interstitial C near the interface of nitrided SiO2 on the polar faces of 4H-SiC, 5.6 Å into the amorphous SiO2 from interface 2, the C face, (000-1), of 4H-SiC against nitrided SiO2, bonded to 2 O + 1 Si at charge +2, bonded to 1 O + 2 Si at charge -2; HSE06 (remark: one site in one model; its rebonding leaves an atom further out short of a bond; involves a charge that breaks a bond of the interface's own); total spin magnetic moment (q = -2): 0.00 Bohr magnetons; shortest bond length of the C atom, to O, charge state -2: 1.224 Å; net atomic charge on the C atom from IAO population analysis, charge state -2: -0.18 e